Simulation summary

Mg-W co-doped Pbcn HfO2 (6.25 cat.% Mg, 6.25 cat.% W) (fully relaxed, single Hf28Mg2W2O64 SQS) was studied in r2SCAN+rVV10, where its effective coordination number around Mg equals 5.9, its mean bond length around Mg equals 2.102 Å, its effective coordination number around Hf equals 5.7, its mean bond length around Hf equals 2.074 Å, its effective coordination number around W equals 5.6 and its mean bond length around W equals 1.910 Å.

Within r2SCAN+rVV10, polar orthorhombic (Pca21) Hf0.5Zr0.5O2 with Mg on 3.12% of the cation sites and Ta on 6.25% of the cation sites (stress-free, one quasi-random Zr15Hf14Ta2MgO64 cell) is found to have an effective coordination number around Mg of 6.3, a mean bond length around Mg of 2.160 Å, an effective coordination number around O of 3.4 and a mean bond length around O of 2.129 Å.

Within r2SCAN+rVV10, layered hexagonal (held flat) Al0.75Sc0.25N with Mg on 8.33% of the cation sites and Ti on 8.33% of the cation sites (stress-free, one quasi-random Al28Sc12Ti4Mg4N48 cell) is found to have an effective coordination number around Mg of 4.8, a mean bond length around Mg of 2.108 Å, an effective coordination number around N of 4.5 and a mean bond length around N of 2.010 Å.